Relaxed structures from a DFT study of an ordered monolayer of the thiol C18H38S (R-SH → RS* + ½ H2, R = octadecyl) on bare CoSi2(111), ending in a Si-Co-Si trilayer

They can include metastable forms, forms that only their symmetry keeps from distorting, and reference structures, such as a clean host or a free molecule. Many lattices were held, and may come from another functional. Learned potentials proposed many of the starting structures, and made any amorphous part.

A slab (36 C, 9 Co, 74 H, 2 S and 18 Si atoms), relaxed in rev-vdW-DF2 with the first 9 atoms held:
139
Lattice="-5.6293 3.2501 0 0 -6.5001 0 0 0 54" pbc="T T F"
Si -1.876 -3.25 1
Si -3.753 0 1
Si 0 0 1
Co 0 -4.333 1.766
Co -1.877 -1.083 1.766
Co -3.753 2.167 1.766
Si -3.753 -2.167 2.532
Si 0 -2.167 2.532
Si -1.877 1.083 2.532
Si -3.75 -4.333 4.041
Si -0.016 -4.348 4.044
Si -1.875 -1.107 4.04
Co -3.767 -2.16 4.908
Co -5.612 1.08 4.887
Co -1.891 1.052 4.891
Si -1.873 -3.258 5.648
Si -3.756 -0.005 5.726
Si -0.003 -0.009 5.703
Si -3.783 -2.144 7.201
Si -1.865 1.031 7.176
Si -5.576 1.073 7.17
Co -1.877 -3.257 7.942
Co -0.032 -0.008 8.092
Co -3.774 0.011 8.193
Si -3.697 -4.3 8.609
Si -0.088 -4.29 8.623
Si -1.873 -1.174 8.632
S -4.893 -3.444 10.258
S -2.788 0.006 10.293
H -5.013 0.852 11.273
H -0.949 -1.568 11.357
H -3.006 -2.061 11.546
C -5.496 1.814 11.486
H -4.513 -1.131 11.588
C -3.419 -1.047 11.669
H -4.036 -3.97 12.904
H -5.555 -3.09 12.93
C -5.133 2.39 12.858
C -2.998 -0.409 12.98
H -1.905 -0.288 13.004
H -3.396 0.614 13.04
H -1.053 -1.819 14.041
H -5.171 0.561 14.036
H -3.035 -2.24 14.143
C -5.593 1.576 14.073
H -4.556 -1.36 14.152
C -3.459 -1.219 14.191
H -4.102 -4.098 15.409
H -5.622 -3.221 15.408
C -5.199 2.256 15.39
C -3.07 -0.555 15.505
H -1.979 -0.411 15.531
H -3.487 0.463 15.534
H -1.094 -1.89 16.642
H -5.214 0.49 16.645
H -3.089 -2.346 16.723
C -0.004 -1.743 16.653
H -4.612 -1.468 16.72
C -3.515 -1.324 16.744
C -5.227 2.215 17.949
C -3.116 -0.626 18.039
H -0.022 -0.012 17.956
H -3.535 0.392 18.049
H -4.13 2.36 17.96
H -2.025 -0.477 18.053
H -1.116 -1.916 19.217
C -0.025 -1.77 19.222
H -5.237 0.461 19.219
H -3.122 -2.391 19.292
H -4.644 -1.511 19.29
C -3.546 -1.368 19.3
H -0.038 -0.032 20.516
C -5.244 2.195 20.511
H -4.146 2.34 20.518
C -3.135 -0.654 20.583
H -2.044 -0.507 20.587
H -3.553 0.365 20.586
H -1.128 -1.932 21.786
C -0.037 -1.786 21.788
H -4.656 -1.529 21.85
H -5.248 0.446 21.787
H -3.134 -2.408 21.85
C -3.558 -1.385 21.854
C -3.141 -0.664 23.133
H -2.051 -0.518 23.133
H -0.047 -0.044 23.077
H -3.56 0.354 23.133
C -5.252 2.183 23.073
H -4.154 2.328 23.076
H -1.134 -1.944 24.348
C -0.043 -1.796 24.35
H -5.253 0.436 24.349
H -3.137 -2.413 24.408
H -4.659 -1.535 24.407
C -3.561 -1.39 24.408
H -0.054 -0.054 25.638
C -5.258 2.173 25.634
H -4.161 2.319 25.639
C -3.143 -0.666 25.686
H -2.052 -0.52 25.685
H -3.562 0.352 25.685
H -1.142 -1.956 26.905
C -0.051 -1.809 26.908
H -5.262 0.423 26.904
H -3.139 -2.414 26.963
H -4.66 -1.536 26.962
C -3.562 -1.391 26.963
C -3.148 -0.669 28.245
H -2.057 -0.523 28.249
H -0.062 -0.071 28.2
H -3.567 0.348 28.247
C -5.268 2.156 28.194
H -4.17 2.301 28.201
H -3.153 -2.431 29.496
H -1.154 -1.972 29.464
C -0.063 -1.827 29.468
H -4.673 -1.553 29.495
C -3.576 -1.408 29.511
H -5.274 0.406 29.465
H -0.071 -0.081 30.743
C -5.276 2.146 30.747
H -4.179 2.29 30.745
C -3.179 -0.719 30.818
H -2.088 -0.575 30.845
H -3.6 0.297 30.846
H -3.21 -2.531 31.982
H -1.152 -1.966 32.031
C -0.063 -1.822 32.031
H -4.73 -1.655 31.983
C -3.635 -1.512 32.044
H -5.274 0.412 32.032
H -0.077 -0.076 33.346
C -5.268 2.163 33.302
H -4.173 2.284 33.349
C -3.281 -0.897 33.396
H -2.196 -0.774 33.514
H -3.736 0.094 33.524
H -3.634 -1.533 34.223
H -5.584 1.622 34.207

A slab (36 C, 9 Co, 74 H, 2 S and 18 Si atoms), relaxed in rev-vdW-DF2 with the first 9 atoms held:
139
Lattice="-5.6293 3.2501 0 0 -6.5001 0 0 0 54" pbc="T T F"
Si -1.876 -3.25 1
Si -3.753 0 1
Si 0 0 1
Co 0 -4.333 1.766
Co -1.877 -1.083 1.766
Co -3.753 2.167 1.766
Si -3.753 -2.167 2.532
Si 0 -2.167 2.532
Si -1.877 1.083 2.532
Si -0.021 -4.327 4.043
Si -1.895 -1.101 4.041
Si -3.755 2.159 4.044
Co -3.784 -2.166 4.886
Co -5.628 1.095 4.91
Co -1.877 1.058 4.889
Si -1.889 -3.256 5.648
Si -3.76 -0.006 5.703
Si -0.009 0.001 5.726
Si -3.815 -2.167 7.17
Si -1.895 1.039 7.174
Si -5.605 1.117 7.202
Co -1.885 -3.249 7.942
Co -3.73 0.003 8.089
Co -5.62 -3.228 8.194
Si -3.678 -4.276 8.619
Si -0.066 -4.29 8.608
Si -1.895 -1.167 8.635
S -4.506 -0.176 10.258
S -0.984 0.019 10.293
H -4.389 -2.374 11.282
H -2.822 -1.546 11.365
C -3.904 -1.413 11.492
H -0.762 -2.042 11.554
H -4.885 2.14 11.593
C -0.35 -1.027 11.672
C -4.268 -0.832 12.862
H -5.365 -0.691 12.906
H -3.845 0.188 12.932
H -0.377 -5.861 13.038
C -0.774 -0.385 12.981
H -1.867 -0.265 13.003
H -4.234 -2.658 14.045
H -0.738 -2.212 14.15
H -2.722 -1.79 14.051
C -3.811 -1.644 14.08
C -0.314 -1.191 14.195
H -4.846 1.919 14.159
C -4.208 -0.961 15.394
H -5.306 -0.815 15.411
H -3.786 0.063 15.411
H -0.29 -6.005 15.534
C -0.707 -0.523 15.507
H -1.798 -0.379 15.53
H -4.194 -2.724 16.653
H -0.69 -2.311 16.73
H -2.685 -1.852 16.651
C -3.776 -1.706 16.66
C -0.265 -1.288 16.748
H -4.796 1.818 16.728
H -0.248 -6.069 18.049
C -4.184 -0.996 17.954
H -5.281 -0.851 17.962
C -0.666 -0.587 18.041
H -3.76 0.027 17.959
H -1.757 -0.44 18.053
H -4.177 -2.746 19.227
H -2.667 -1.876 19.224
C -3.758 -1.729 19.229
H -0.662 -2.348 19.299
C -0.236 -1.326 19.303
H -4.768 1.78 19.294
C -4.169 -1.01 20.515
H -5.267 -0.864 20.521
H -3.744 0.013 20.517
H -0.229 -6.09 20.586
C -0.648 -0.607 20.585
H -1.739 -0.46 20.588
H -4.165 -2.756 21.793
H -2.656 -1.884 21.791
C -3.747 -1.738 21.793
H -0.65 -2.359 21.855
C -0.225 -1.337 21.856
H -4.757 1.769 21.853
H -0.223 -6.095 23.132
C -4.162 -1.017 23.076
H -5.26 -0.873 23.08
C -0.641 -0.613 23.134
H -1.732 -0.467 23.135
H -3.738 0.006 23.078
H -4.159 -2.762 24.354
H -0.645 -2.361 24.411
H -2.65 -1.891 24.351
C -3.741 -1.744 24.354
C -0.221 -1.338 24.41
H -4.752 1.768 24.409
C -4.154 -1.024 25.637
H -5.251 -0.879 25.643
H -3.729 -0.001 25.64
H -0.218 -6.094 25.685
C -0.637 -0.612 25.687
H -1.728 -0.465 25.687
H -4.147 -2.774 26.907
H -2.639 -1.901 26.906
C -3.729 -1.755 26.911
H -0.641 -2.36 26.964
C -0.218 -1.337 26.964
H -4.749 1.768 26.962
H -0.213 -6.099 28.249
C -4.142 -1.041 28.197
H -5.24 -0.897 28.203
C -0.633 -0.616 28.245
H -1.724 -0.47 28.249
H -3.719 -0.018 28.203
H -4.135 -2.793 29.465
H -0.629 -2.379 29.495
H -2.627 -1.917 29.468
C -3.718 -1.774 29.47
C -0.206 -1.355 29.512
H -4.738 1.749 29.497
C -4.139 -1.055 30.749
H -5.237 -0.913 30.744
H -3.717 -0.032 30.748
C -0.605 -0.669 30.818
H -1.695 -0.517 30.841
H -0.178 -6.155 30.851
H -4.135 -2.793 32.029
H -0.602 -2.481 31.979
H -2.634 -1.909 32.039
C -3.725 -1.773 32.033
C -0.163 -1.469 32.045
H -4.7 1.624 31.99
C -4.161 -1.045 33.304
H -5.257 -0.935 33.347
C -0.516 -0.852 33.397
H -3.732 -0.03 33.352
H -1.592 -0.649 33.482
H -5.622 -3.151 33.558
H -3.842 -1.584 34.209
H -0.239 -1.526 34.223

A slab (36 C, 9 Co, 74 H, 2 S and 18 Si atoms), relaxed in rev-vdW-DF2 with the first 9 atoms held:
139
Lattice="-5.6293 3.2501 0 0 -6.5001 0 0 0 54" pbc="T T F"
Si -1.876 -3.25 1
Si -3.753 0 1
Si 0 0 1
Co 0 -4.333 1.766
Co -1.877 -1.083 1.766
Co -3.753 2.167 1.766
Si -3.753 -2.167 2.532
Si 0 -2.167 2.532
Si -1.877 1.083 2.532
Si -0.007 -4.34 4.044
Si -1.886 -1.069 4.043
Si -3.785 2.168 4.041
Co -1.905 -5.396 4.887
Co -3.742 -2.167 4.891
Co -0.022 -2.184 4.908
Si -0.015 0.006 5.64
Si -1.888 -3.248 5.727
Si -3.759 0.002 5.695
Si -1.918 -5.36 7.174
Si -0.025 -2.202 7.2
Si -3.733 -2.137 7.174
Co -0.027 0.005 7.934
Co -3.748 -0.02 8.073
Co -1.906 -3.267 8.215
Si -0.008 -4.418 8.592
Si -1.833 -1.057 8.619
Si -3.852 2.21 8.622
S -3.803 0.71 10.249
S -2.343 -2.355 10.415
H -1.721 -4.685 10.667
H -1.542 0.07 10.789
C -2.195 0.908 11.063
H -0.31 -1.488 11.397
H -0.352 -3.244 11.46
C -0.952 -2.345 11.656
C -2.372 0.965 12.563
H -0.417 -4.671 12.841
H -2.956 -4.643 12.848
H -0.429 0.093 12.844
H -2.964 0.098 12.908
C -1.329 -2.293 13.147
C -0.993 -5.534 13.207
H -1.954 -3.152 13.427
H -1.929 -1.401 13.375
H -5.05 0.088 13.667
H -5.048 1.829 13.658
C -0.023 -2.289 13.972
C -1.01 -5.533 14.726
H -4.681 -3.161 14.897
H -4.674 -1.419 14.897
H -1.572 -4.655 15.093
H -1.577 0.093 15.091
C -5.225 -2.288 15.293
C -0.124 -2.284 15.509
H -3.798 0.088 15.788
H -3.791 1.83 15.786
H -0.699 -3.155 15.86
H -0.692 -1.407 15.855
C -4.36 0.962 16.16
C -5.147 -2.288 16.813
H -3.177 -3.164 16.905
H -3.173 -1.42 16.905
H -0.062 -6.411 17.213
H -0.057 -4.662 17.212
C -3.707 -2.292 17.32
C -4.315 0.962 17.696
H -2.338 -4.671 17.846
H -2.342 0.086 17.843
H -4.862 0.091 18.089
H -4.858 1.837 18.088
C -2.882 0.959 18.248
C -3.579 -2.293 18.839
H -1.605 -3.167 18.895
H -1.603 -1.421 18.898
H -4.11 -3.166 19.255
C -2.13 -2.294 19.319
H -4.108 -1.418 19.255
C -2.768 0.956 19.779
H -0.788 -4.673 19.872
H -0.789 0.083 19.868
H -3.3 0.083 20.189
H -3.3 1.828 20.192
C -1.32 -5.546 20.285
C -1.981 -2.297 20.838
H -0.003 -3.167 20.883
H -0.006 -1.422 20.889
H -2.506 -3.172 21.258
C -0.529 -2.297 21.31
H -2.508 -1.426 21.262
C -1.18 -5.55 21.813
H -4.827 -3.166 21.887
H -4.832 -1.422 21.893
H -1.711 -4.68 22.233
H -1.706 0.076 22.229
C -5.359 -2.297 22.307
C -0.376 -2.301 22.83
H -4.025 0.083 22.877
H -4.031 1.829 22.882
H -0.898 -3.177 23.249
H -0.904 -1.432 23.255
C -4.553 0.953 23.302
C -5.217 -2.302 23.834
H -3.235 -3.167 23.913
H -3.242 -1.423 23.917
H -0.115 -6.428 24.247
H -0.121 -4.683 24.254
C -3.768 -2.298 24.332
C -4.403 0.949 24.823
H -2.429 -4.673 24.877
H -2.424 0.082 24.873
H -4.926 0.073 25.241
H -4.932 1.819 25.246
C -2.952 0.952 25.297
H -1.645 -3.166 25.927
C -3.626 -2.301 25.86
H -1.651 -1.422 25.931
H -4.151 -3.177 26.275
H -4.158 -1.431 26.28
C -2.174 -2.297 26.351
H -0.821 0.082 26.848
C -2.797 0.95 26.817
H -0.825 -4.674 26.85
H -3.316 0.075 27.241
H -3.32 1.82 27.245
C -1.342 -5.548 27.278
H -0.033 -3.173 27.92
C -2.015 -2.299 27.879
H -0.035 -1.422 27.923
H -2.538 -3.174 28.3
C -0.552 -2.298 28.348
H -2.54 -1.428 28.304
C -1.184 -5.549 28.795
H -0.124 -5.547 29.1
H -1.664 -4.672 29.245
H -1.66 0.07 29.243
C -0.353 -2.3 29.867
H -4.909 0.948 30.118
H -0.801 -3.186 30.34
H -0.799 -1.415 30.342

A slab (36 C, 9 Co, 74 H, 2 S and 18 Si atoms), relaxed in rev-vdW-DF2 with the first 9 atoms held:
139
Lattice="-5.6293 3.2501 0 0 -6.5001 0 0 0 54" pbc="T T F"
Si -1.876 -3.25 1
Si -3.753 0 1
Si 0 0 1
Co 0 -4.333 1.766
Co -1.877 -1.083 1.766
Co -3.753 2.167 1.766
Si -3.753 -2.167 2.532
Si 0 -2.167 2.532
Si -1.877 1.083 2.532
Si -0.009 -4.359 4.041
Si -1.878 -1.089 4.043
Si -3.776 2.162 4.041
Co -3.74 -2.168 4.916
Co -0.007 -2.205 4.889
Co -1.907 1.088 4.89
Si -0.014 -0.015 5.623
Si -1.88 -3.261 5.721
Si -3.758 -0.009 5.718
Si -3.711 -2.155 7.207
Si -0.02 -2.232 7.177
Si -1.933 1.081 7.175
Co -5.624 3.241 7.894
Co -1.847 -3.25 8.177
Co -3.729 0.009 8.164
Si -0.016 -4.424 8.618
Si -1.765 -1.032 8.611
Si -3.828 2.179 8.624
S -2.675 -3.451 10.31
S -4.29 -0.653 10.292
H -0.946 -4.797 11.407
H -0.454 -2.678 11.426
H -2.486 0.837 11.359
C -2.031 -4.678 11.539
H -4.561 1.468 11.484
C -5 0.465 11.581
C -2.421 -4.037 12.876
H -3.515 -3.879 12.884
H -2.001 -3.014 12.903
H -5.045 -1.264 12.875
H -3.525 -0.405 12.891
C -4.62 -0.243 12.889
H -0.923 -4.914 14.18
C -2.013 -4.768 14.153
H -0.492 -2.643 14.198
C -5.031 0.463 14.18
H -2.44 0.718 14.169
H -4.609 1.478 14.202
C -2.465 -3.991 15.395
H -3.561 -3.838 15.357
H -2.045 -2.968 15.363
H -5.014 -1.327 15.416
H -3.497 -0.452 15.422
C -4.594 -0.304 15.436
C -2.091 -4.651 16.719
H -0.465 -2.708 16.737
C -5.003 0.395 16.733
H -4.586 1.413 16.743
H -1.002 -4.797 16.766
H -2.513 0.834 16.761
C -2.556 -3.852 17.936
H -3.652 -3.702 17.889
H -2.134 -2.829 17.895
H -5.011 -1.356 18.025
H -3.492 -0.478 18.031
C -4.589 -0.331 18.016
H -0.491 -2.678 19.244
H -1.097 -4.65 19.318
C -2.186 -4.504 19.267
C -5.03 0.422 19.273
H -2.605 0.98 19.31
H -4.613 1.44 19.252
H -3.753 -3.555 20.425
H -2.234 -2.678 20.432
C -2.656 -3.702 20.479
H -5.074 -1.273 20.632
H -3.552 -0.397 20.64
C -4.65 -0.25 20.594
C -2.291 -4.346 21.816
H -0.576 -2.554 21.76
C -5.116 0.549 21.814
H -4.7 1.566 21.765
H -1.202 -4.489 21.872
H -2.708 1.138 21.864
C -2.768 -3.533 23.018
H -3.865 -3.39 22.957
H -2.349 -2.509 22.963
H -5.177 -1.105 23.219
H -3.659 -0.225 23.224
C -4.756 -0.083 23.16
H -0.697 -2.363 24.288
H -4.821 1.759 24.294
H -1.32 -4.302 24.431
C -2.409 -4.159 24.366
C -5.238 0.742 24.357
H -2.827 1.325 24.427
H -3.989 -3.186 25.484
H -2.472 -2.307 25.488
C -2.893 -3.33 25.556
C -4.891 0.132 25.717
H -5.317 -0.889 25.787
H -3.795 -0.014 25.791
H -0.838 -2.13 26.819
H -4.96 1.988 26.825
C -2.545 -3.937 26.915
C -5.38 0.974 26.897
H -1.457 -4.079 26.99
H -2.963 1.548 26.986
H -4.133 -2.949 28.011
H -2.614 -2.072 28.018
C -3.037 -3.093 28.092
H -5.464 -0.642 28.344
C -5.042 0.38 28.266
H -3.946 0.239 28.351
H -0.999 -1.879 29.351
C -5.541 1.232 29.435
H -5.126 2.247 29.355
H -1.611 -3.836 29.54
C -2.699 -3.69 29.459
H -3.12 1.797 29.534
C -3.191 -2.841 30.633
H -4.286 -2.695 30.552
H -2.766 -1.821 30.557
C -5.206 0.65 30.809
H -5.628 -0.37 30.893
H -4.111 0.509 30.896
H -1.164 -1.606 31.881
H -5.291 2.521 31.883
C -2.853 -3.438 32.001
C -0.078 -1.742 31.973
H -3.278 -4.449 32.072
H -1.767 -3.587 32.077
H -4.438 -2.44 33.129
C -3.344 -2.585 33.171
H -2.887 -1.582 33.156
C -5.372 0.931 33.348
H -0.181 -3.322 33.481
H -4.283 0.825 33.485
H -3.106 -3.048 34.142
H -0.122 -1.678 34.16

A slab (36 C, 12 Co, 74 H, 2 S and 24 Si atoms), relaxed in rev-vdW-DF2 with the first 12 atoms held:
148
Lattice="-7.5057 0 0 0 -6.5001 0 0 0 54" pbc="T T F"
Si -5.629 -3.25 1
Si -1.876 -3.25 1
Si -3.753 0 1
Si 0 0 1
Co -3.753 -4.333 1.766
Co 0 -4.333 1.766
Co -5.629 -1.083 1.766
Co -1.877 -1.083 1.766
Si -5.629 -5.417 2.532
Si -1.877 -5.417 2.532
Si -3.753 -2.167 2.532
Si 0 -2.167 2.532
Si -3.756 -4.376 4.045
Si -0.003 -4.323 4.037
Si -5.624 -1.127 4.045
Si -1.873 -1.071 4.036
Co -5.649 -5.46 4.86
Co -1.857 -5.399 4.914
Co -3.728 -2.21 4.867
Co -0.021 -2.148 4.913
Si -5.637 -3.276 5.623
Si -3.746 -0.025 5.635
Si -0.018 -0.002 5.747
Si -1.855 -3.256 5.753
Si -5.673 -5.478 7.146
Si -1.879 -5.393 7.217
Si -3.699 -2.229 7.154
Si -7.502 -2.142 7.215
Co -5.602 -3.281 7.906
Co -3.778 -0.034 7.925
Co -0.024 -6.475 8.214
Co -1.84 -3.243 8.227
Si -7.407 -4.283 8.617
Si -1.954 -1.038 8.608
Si -3.853 -4.418 8.66
Si -5.546 -1.181 8.659
S -6.915 -0.63 10.336
S -2.527 -3.888 10.354
H -3.603 -1.716 10.592
H -5.1 -5.566 10.728
C -3.324 -2.52 11.296
C -5.918 -5.967 11.352
H -6.811 -3.993 11.351
H -4.249 -2.924 11.737
H -1.359 -1.849 11.886
C -6.687 -4.845 12.047
H -5.461 -0.134 12.103
H -2.842 -6.421 12.285
H -0.2 -5.17 12.326
C -2.345 -2.024 12.355
H -4.825 -4.376 13.049
C -2.802 -0.734 13.037
H -2.193 -2.815 13.114
H -6.236 -2.277 13.119
C -5.905 -4.41 13.292
H -3.831 -0.853 13.428
H -0.832 -0.288 13.816
C -6.315 -3.068 13.892
H -6.001 -5.197 14.065
H -2.208 -4.702 14.064
H -7.381 -3.094 14.19
C -1.876 -0.333 14.184
C -2.247 -5.501 14.831
H -4.38 -2.712 14.789
H -1.888 -1.127 14.956
H -5.709 -0.568 14.988
C -5.445 -2.71 15.098
H -3.298 -5.536 15.178
H -0.286 -5.098 15.655
C -5.779 -1.371 15.748
H -5.534 -3.512 15.857
H -1.647 -2.993 15.91
C -1.337 -5.131 16.001
H -6.832 -1.374 16.09
H -3.806 -1.034 16.572
C -1.697 -3.803 16.664
H -1.377 -5.937 16.76
H -5.122 -5.394 16.843
C -4.858 -1.039 16.921
H -2.75 -3.833 17.006
H -7.241 -3.424 17.497
C -5.176 -6.206 17.595
H -4.921 -1.849 17.673
C -0.788 -3.456 17.841
H -1.099 -1.316 17.775
H -6.224 -6.214 17.954
H -3.194 -5.865 18.395
C -1.14 -2.134 18.521
H -0.834 -4.272 18.588
H -4.505 -3.735 18.703
C -4.241 -5.881 18.758
H -2.189 -2.167 18.875
H -6.673 -1.769 19.333
C -4.562 -4.555 19.446
H -4.288 -0.199 19.503
H -0.508 -6.157 19.65
C -0.216 -1.8 19.691
H -5.612 -4.569 19.801
H -2.585 -4.221 20.264
H -0.256 -2.623 20.432
C -0.553 -0.483 20.387
C -3.634 -4.24 20.618
H -3.901 -2.093 20.585
H -1.601 -0.511 20.745
H -6.081 -0.139 21.197
C -3.96 -2.922 21.319
H -3.687 -5.066 21.355
H -7.408 -4.523 21.535
C -7.128 -0.168 21.557
H -5.012 -2.94 21.668
H -1.986 -2.601 22.148
C -7.458 -5.355 22.265
H -7.172 -0.998 22.289
C -3.037 -2.62 22.498
H -3.297 -0.471 22.481
H -1.002 -5.381 22.62
H -5.481 -5.024 23.088
H -3.096 -3.452 23.228
C -3.36 -1.306 23.208
C -6.531 -5.052 23.442
H -6.792 -2.905 23.428
H -4.411 -1.324 23.557
H -1.384 -1.002 24.034
H -6.582 -5.885 24.17
C -6.865 -3.741 24.153
H -2.677 -5.37 24.397
C -2.433 -1.02 24.388
H -0.416 -3.761 24.483
H -4.904 -3.441 25.02
C -2.747 -6.212 25.113
H -2.492 -1.859 25.109
H -6.219 -1.302 25.278
C -5.962 -3.444 25.35
H -3.798 -6.226 25.461
H -0.775 -5.919 25.952
C -6.286 -2.112 26.029
H -6.047 -4.265 26.09
C -1.824 -5.939 26.303
H -2.055 -3.772 26.338
H -7.338 -2.123 26.368
H -4.311 -1.764 26.89
C -2.153 -4.632 27.022
H -1.891 -0.284 27.014
C -5.367 -1.791 27.207
H -3.189 -4.635 27.401
H -5.609 -0.813 27.654
H -1.482 -4.456 27.877
H -5.455 -2.552 27.999

A slab (36 C, 12 Co, 74 H, 2 S and 24 Si atoms), relaxed in rev-vdW-DF2 with the first 12 atoms held:
148
Lattice="-7.5057 0 0 0 -6.5001 0 0 0 54" pbc="T T F"
Si -5.629 -3.25 1
Si -1.876 -3.25 1
Si -3.753 0 1
Si 0 0 1
Co -3.753 -4.333 1.766
Co 0 -4.333 1.766
Co -5.629 -1.083 1.766
Co -1.877 -1.083 1.766
Si -5.629 -5.417 2.532
Si -1.877 -5.417 2.532
Si -3.753 -2.167 2.532
Si 0 -2.167 2.532
Si -7.495 -4.318 4.048
Si -5.622 -1.099 4.041
Si -1.88 -1.093 4.031
Si -3.744 -4.383 4.061
Co -3.748 -2.205 4.847
Co -5.644 -5.453 4.923
Co -1.835 -5.442 4.89
Co -0.008 -2.118 4.881
Si -5.643 -3.253 5.593
Si -1.858 -3.268 5.645
Si -3.735 -0.023 5.63
Si -7.502 -0.002 5.797
Si -3.711 -2.221 7.143
Si -1.838 -5.47 7.215
Si -0.008 -2.127 7.186
Si -5.654 -5.465 7.265
Co -1.85 -3.301 7.929
Co -5.64 -3.24 7.851
Co -3.737 -0.026 7.908
Co -0.034 -0.037 8.297
Si -7.477 -4.279 8.611
Si -3.784 -4.339 8.661
Si -5.495 -1.168 8.7
Si -1.981 -1.169 8.677
S -6.7 -0.382 10.405
H -7.267 -2.732 10.578
S -4.1 -3.988 10.767
H -1.892 -5.013 10.91
C -7.333 -1.876 11.275
H -0.897 -1.703 11.486
C -2.712 -4.831 11.628
H -3.263 -0.425 11.577
C -3.162 -6.113 12.323
H -5.437 -2.094 12.272
H -6.708 -4.29 12.357
H -2.343 -4.101 12.37
C -6.51 -2.141 12.531
H -4.171 -5.965 12.752
C -6.814 -3.514 13.14
H -1.166 -0.069 13.058
H -6.692 -1.347 13.278
H -2.523 -2.15 13.389
C -2.202 -0.01 13.444
H -0.361 -3.552 13.48
H -4.836 -3.83 13.953
C -2.582 -1.323 14.125
H -6.106 -5.993 14.191
H -2.189 -5.702 14.203
C -5.886 -3.847 14.309
H -3.643 -1.278 14.441
C -6.182 -5.198 14.958
H -0.641 -1.662 15.023
H -5.958 -3.051 15.076
H -7.233 -5.215 15.31
H -1.988 -3.784 15.288
C -1.704 -1.64 15.333
H -4.202 -5.545 15.769
C -2.054 -2.956 16.021
C -5.251 -5.528 16.126
H -5.517 -1.175 16.067
H -1.785 -0.814 16.066
H -3.111 -2.932 16.354
C -5.579 -0.355 16.81
H -5.302 -4.712 16.874
H -0.091 -3.27 16.872
H -1.405 -5.406 17.167
C -1.146 -3.26 17.21
H -6.631 -0.34 17.156
H -3.608 -0.698 17.642
C -1.466 -4.581 17.904
H -1.217 -2.434 17.945
H -4.941 -2.82 17.953
C -4.66 -0.674 17.99
H -2.515 -4.569 18.259
H -4.714 -6.348 18.727
H -6.99 -4.892 18.715
C -4.994 -1.992 18.688
H -6.044 -1.968 19.04
H -0.787 -0.528 19.039
C -0.532 -4.881 19.075
H -3.018 -2.324 19.51
C -0.844 -6.201 19.775
H -4.343 -4.45 19.831
H -0.589 -4.054 19.809
C -4.068 -2.304 19.864
H -1.892 -6.19 20.136
C -4.392 -3.622 20.566
H -4.121 -1.477 20.6
H -6.365 -0.013 20.582
H -5.439 -3.6 20.927
H -0.162 -2.148 20.91
C -7.412 -0.001 20.943
H -2.409 -3.953 21.373
C -0.22 -1.32 21.646
H -3.726 -6.077 21.711
H -7.467 -5.673 21.678
C -3.457 -3.931 21.735
H -1.269 -1.308 22.004
C -3.779 -5.246 22.443
H -3.504 -3.101 22.469
H -5.744 -1.633 22.459
H -4.827 -5.225 22.8
H -7.04 -3.768 22.792
C -6.792 -1.619 22.817
H -1.798 -5.562 23.262
C -7.107 -2.937 23.523
C -2.848 -5.547 23.617
H -3.091 -1.195 23.593
H -6.85 -0.79 23.55
H -0.653 -2.926 23.872
H -2.906 -4.717 24.349
C -3.168 -0.364 24.322
H -5.13 -3.235 24.352
H -6.414 -5.374 24.697
C -6.18 -3.224 24.703
H -4.223 -0.354 24.658
H -1.201 -0.653 25.182
C -6.491 -4.537 25.419
H -2.482 -2.805 25.439
H -6.247 -2.388 25.427
C -2.258 -0.659 25.515
H -0.038 -4.53 25.763
C -2.57 -1.996 26.19
H -2.347 -6.342 26.258
H -4.52 -4.822 26.261
H -3.626 -2.001 26.518
C -5.571 -4.81 26.608
H -5.799 -0.478 26.625
H -0.6 -2.314 27.072
C -5.896 -6.124 27.317
H -5.646 -3.972 27.326
C -1.659 -2.299 27.378
H -6.932 -6.123 27.694
H -1.893 -3.275 27.83
H -5.226 -6.307 28.171
H -1.765 -1.533 28.163
